Calculated properties

Task: estimate the r2SCAN+U result for manganese dihydrogen pyrophosphate [C2/c, no. 15] (at 600 K).
Answer: intragranular κ_lat along the a axis (grain size 100 nm) 1.7 W m⁻¹ K⁻¹, single-grain lattice thermal conductivity κl (b axis, 100 nm grain) 1.8 W m⁻¹ K⁻¹ and κL along c in a single 100 nm grain 1.4 W m⁻¹ K⁻¹

Q: What does r2SCAN + spin-orbit coupling give for cadmium monoxide [P63mc, no. 186] (remark: The undoped crystal's own electrons and holes change the coefficient by 10 μV/K or more up to 10¹⁹ per cm³ at 300 K, up to 10²⁰ at 600 K and up to 10²⁰ at 900 K, and the second set's often at heavier doping and lower temperature too. Those values, of which some even have their sign reversed, hang on the gap, and on giving electrons and holes the same relaxation time. r2SCAN usually makes a gap too narrow. HSE06 gives these bands a gap of 1.03 eV)?
A: The a-axis Seebeck coefficient αa (undoped, T = 300 K) is -134 uV/K, the a-axis Seebeck coefficient αa (undoped, T = 600 K) is -100 uV/K, the a-axis Seebeck coefficient αa (undoped, T = 900 K) is -90 uV/K, the Seebeck coefficient Sc of the undoped material at 300 K is -144 uV/K, the Seebeck coefficient Sc of the undoped material at 600 K is -113 uV/K and the Seebeck coefficient Sc of the undoped material at 900 K is -102 uV/K.

Task: estimate the HSE06 result for TlDySe2 [R-3m].
Answer: Seebeck coefficient S of the undoped material at 900 K 364 uV/K

Task: estimate the r2SCAN + spin-orbit coupling result for n-type conduction in ZnPdF6 [R-3, no. 148].
Answer: maximum PF/τ at 300 K 24 ×10¹⁰ W/(m K² s), maximum PF/τ at 600 K 35 ×10¹⁰ W/(m K² s) and maximum PF/τ at 900 K 37 ×10¹⁰ W/(m K² s)

Q: What does r2SCAN+rVV10 give for CdIn2SiAs4 [I-42m, no. 121] (at 300 K)?
A: The κ_lat is 8.6 W m⁻¹ K⁻¹, the isotopically pure lattice thermal conductivity is 8.7 W m⁻¹ K⁻¹, the lattice thermal conductivity κL for 100 nm grains is 3.5 W m⁻¹ K⁻¹, the lattice thermal diffusivity is 5.8 mm²/s, the ρc_v is 1.49 MJ/(m³ K) and the heat-capacity-weighted anharmonic phonon linewidth as a percentage of frequency is 0.95.

Q: What does r²SCAN give for ScSeS [C2/m, no. 12] (at 600 K)?
A: The median vg (heat carriers, lowest-κ direction) is 1.6 km s⁻¹ and the median relaxation time of heat-carrying phonons along the lowest-κ direction is 12 ps.

Task: estimate the r²SCAN result for CsCl-type nickel beryllide.
Answer: pressure coefficient dω/dp of the highest optical phonon 3.9 cm-1/GPa, Grüneisen parameter γi of the highest-wavenumber mode 1.54, lowest mode Grüneisen parameter γi, excluding modes below 50 cm-1 1.54 and volumetric elastic modulus 197 GPa

Task: estimate the r²SCAN result for Cu2ZnSiSe2S2 [C2, no. 5] (at 600 K).
Answer: third- to second-order force ratio F3/F2 in percent at classical thermal displacements 29, percent 4-phonon contribution to τ⁻¹ of heat-carrying phonons 21 and percentage of lattice thermal conductivity from wave-like tunnelling 6

Q: What does r2SCAN+rVV10 give for Ba2YInTe5 [Cmc21] (at 300 K)?
A: The third- to second-order force ratio F3/F2 in percent at classical thermal displacements is 22, the percent 4-phonon contribution to τ⁻¹ of heat-carrying phonons is 8 and the percentage of lattice thermal conductivity from wave-like tunnelling is 9.

Q: What does r²SCAN give for BaSrZn2O2Se2 [P3m1, no. 156]?
A: The average on-site IFC (Ba) is 111 N/m, the average on-site IFC (Sr) is 101 N/m, the average on-site IFC (Zn) is 121 N/m, the average on-site IFC (O) is 144 N/m and the average on-site IFC (Se) is 96 N/m.

Q: What does r2SCAN + spin-orbit coupling give for p-type transport in gold(III) phosphate [C2/c, no. 15]?
A: The Seebeck coefficient at 900 K and a carrier concentration of 1e+18 cm⁻³ is 832 uV/K, the Seebeck coefficient at 900 K and a carrier concentration of 1e+19 cm⁻³ is 633 uV/K, the Seebeck coefficient at 900 K and a carrier concentration of 1e+20 cm⁻³ is 435 uV/K and the Seebeck coefficient at 900 K and a carrier concentration of 1e+21 cm⁻³ is 234 uV/K.

Q: What does r²SCAN give for BaLu2O4 [Cmcm, no. 63] (at 600 K)?
A: The intragranular κ_lat along the a axis (grain size 100 nm) is 4.1 W m⁻¹ K⁻¹, the single-grain lattice thermal conductivity κl (b axis, 100 nm grain) is 2.4 W m⁻¹ K⁻¹ and the κL along c in a single 100 nm grain is 2.3 W m⁻¹ K⁻¹.

Task: estimate the r2SCAN + spin-orbit coupling result for p-type transport in barium hexathiodiphosphate(IV) [P21/c, no. 14].
Answer: Seebeck coefficient at 900 K and a carrier concentration of 1e+18 cm⁻³ 803 uV/K, Seebeck coefficient at 900 K and a carrier concentration of 1e+19 cm⁻³ 604 uV/K, Seebeck coefficient at 900 K and a carrier concentration of 1e+20 cm⁻³ 406 uV/K and Seebeck coefficient at 900 K and a carrier concentration of 1e+21 cm⁻³ 210 uV/K

Task: estimate the r²SCAN result for Ba3AlHO4 [Pnma] (at 300 K).
Answer: phonon frequency below which 50% of the heat is carried for a grain size of 100 nm 49 cm-1 and phonon frequency below which 90% of the heat is carried for a grain size of 100 nm 203 cm-1

Q: What does r²SCAN give for molybdenum diphosphide [Cmc21, no. 36]?
A: The first-neighbor distance r(P–P) is 2.16 Å and the distance between the nearest molybdenum and phosphorus atoms is 2.48 Å.

Task: estimate the HSE06 result for dicalcium magnesium disilicate [P21/c, no. 14].
Answer: high-frequency dielectric constant 2.73, refractive index 1.65, optical birefringence 0.014, below-gap reflectance 0.060 and αe 12.9 Å³ per formula unit
Experiment gives Ca2MgSi2O7 (akermanite, P-421m) a refractive index of 1.633 (single crystal, at 589 nm, single listed index) and a size of the birefringence of 0.007 (at 589 nm).

Task: estimate the r²SCAN result for LaP5 [P21/m] (at 600 K).
Answer: median phonon group velocity (heat-carrying modes, κ_max direction) 1.9 km s⁻¹ and median lifetime of phonons carrying heat along the best-conducting direction 2.8 ps

Task: estimate the r2SCAN+rVV10 result for Rb2CuVS4 [Fddd] (at 300 K).
Answer: third- to second-order force ratio F3/F2 in percent at classical thermal displacements 20, percent 4-phonon contribution to τ⁻¹ of heat-carrying phonons 14 and percentage of lattice thermal conductivity from wave-like tunnelling 11

Q: What does HSE06 give for holes in BaErCuS3 [Cmcm]?
A: The maximum PF/τ at 300 K is 8.6 ×10¹⁰ W/(m K² s), the maximum PF/τ at 600 K is 24 ×10¹⁰ W/(m K² s) and the maximum PF/τ at 900 K is 37 ×10¹⁰ W/(m K² s).

Q: What does r²SCAN give for scandium dihydrogen phosphate [R3c, no. 161]?
A: The max. phonon frequency is 3508 cm-1, the highest zone-center longitudinal optical phonon frequency is 3508 cm-1, the ⟨ωph⟩ is 820 cm-1, the Debye temperature θD from the average phonon frequency is 1572 K, the max. phononic bandgap width is 2009 cm-1 and the ZPVE is 152.4 meV atom⁻¹.

Q: What does r²SCAN give for La2YO3 [P-3m1, no. 164]?
A: The heat of formation is -3.08 eV/atom.

Task: estimate the r²SCAN result for CdBeSe2 [I-42d, no. 122].
Answer: largest ωLO among the polar modes 503 cm-1

Q: What does r²SCAN give for NbCoGe [F-43m, no. 216]?
A: The specific heat capacity at constant volume cV (T = 298 K) is 0.302 kJ/(kg K).

Task: estimate the r2SCAN + spin-orbit coupling result for n-type conduction in Ba5Sn3 [I4/mcm, no. 140] (remark: The undoped crystal's own electrons and holes change the coefficient by 10 μV/K or more up to 10²⁰ per cm³ at 300 K, up to 10²¹ at 600 K and up to 10²¹ at 900 K, and the second set's often at heavier doping and lower temperature too. Those values, of which some even have their sign reversed, hang on the overlap, and on giving electrons and holes the same relaxation time. r2SCAN can close a real gap. HSE06 gives these bands no gap).
Answer: Seebeck coefficient at 600 K and a carrier concentration of 1e+18 cm⁻³ 36 uV/K, Seebeck coefficient at 600 K and a carrier concentration of 1e+19 cm⁻³ 35 uV/K, Seebeck coefficient at 600 K and a carrier concentration of 1e+20 cm⁻³ 24 uV/K and Seebeck coefficient at 600 K and a carrier concentration of 1e+21 cm⁻³ -52 uV/K